- Rb2TiCl4Br2 (space group #139), Se_Cl, 1 in every 16 substituted: r2SCAN net spin magnetization integrated over the cell 1 μ_B, largest on-site spin moment 0.533 μ_B
- Bi2O2S (space group #15), Pb_Bi, 1 in every 16 substituted: EV93 (remark: doubtful) net spin magnetization integrated over the cell 0.994 μ_B
- Ca3SiO (space group #74), In_Ca (11-fold site), 1 in every 18 substituted: r2SCAN (remark: doubtful) net spin magnetization integrated over the cell 0.999 μ_B
- Ba2ZnReO6 (space group Fm-3m), neutral Re vacancy, 40-atom cell: optB88-vdW (remark: doubtful: the moment doesn't fit the electron count, so bands are partly filled on this k-mesh) net spin magnetization integrated over the cell 0.666 μ_B, largest on-site spin moment 0.056 μ_B